optB88-vdW run on ZrSSe, sheet, +3% biaxial strain in its plane finished: electron effective mass m* = 0.55 m₀
PBEsol run on Si2CN4 [Aea2], +2% biaxial strain in the (001) plane, other dimensions held (remark: doubtful) finished: electron effective mass m* = 1.04 m₀
PBE+D3(BJ) run on GeSn3S7Se [No. 156] finished: electron effective mass m* = 0.40 m₀
r2SCAN run on Hg2Pb6S3Se5 [No. 6] finished: electron effective mass m* = 0.20 m₀
PBEsol run on La2Cl3Br3 [No. 6] (remark: doubtful) finished: electron effective mass m* = 4.03 m₀
r2SCAN run on Zn3Mg2O5 [No. 119] finished: electron effective mass m* = 0.27 m₀
LDA run on Al2GaInO6 [No. 146] finished: electron effective mass m* = 0.31 m₀
PBE+D3(BJ) run on cubic perovskite potassium magnesium fluoride [No. 221] finished: electron effective mass m* = 0.52 m₀
GFN1-xTB (tight binding) run on 27R-silicon carbide [No. 160], uniaxial [1-100] strain of +2%, laterally clamped finished: electron effective mass m* = 0.58 m₀ [experiment: unstrained SiC (α, P63mc): electron mass 0.62 m_e (weighted average over directions)]
PW91 run on Ga2AlPAs2 [P3m1] finished: electron effective mass m* = 0.07 m₀
RPBE run on SnTiPbBaO6 [No. 131], uniaxially strained by -1.6% along [001] finished: electron effective mass m* = 0.65 m₀
PBEsol run on SrAl2TiO6 [P4/mmm] finished: electron effective mass m* = 0.89 m₀
r2SCAN run on Ga4AlP5 [R3m], +4.5% shear strain between [11-20] and [1-100] finished: electron effective mass m* = 0.38 m₀
PBE run on Sn3SiO8 [No. 65], pressure: 15 GPa finished: electron effective mass m* = 0.25 m₀
PBE+D3(BJ) run on trigonal selenium, uniaxially strained by +1% along [11-20] (remark: doubtful: it relaxed to a cell whose proportions differ from the given one's by over 8%) finished: electron effective mass m* = 0.10 m₀
WC run on PtHfS2Se2 [No. 6], applied [010]–[100] shear of +6.75% (remark: doubtful) finished: electron effective mass m* = 0.52 m₀